Computed values

We ran DD-PBE0 on HSE06 geometries on Ca on Ga's site next to Sn on Ga's site in wurtzite GaN in P63mc (charge +1, spin 1/2, about C1 symmetry, nucleus: Ga with 4 N at 1.92 to 1.95 Å, 1.95 Å from the atom with the most spin) (remark: the isotropic part lacks core polarization) and found that its A_iso(⁶⁹Ga) is -92.7 MHz and its Ga-69 dipolar hyperfine constant A_dip (A∥ = A_iso + 2A_dip) is 1.68 MHz.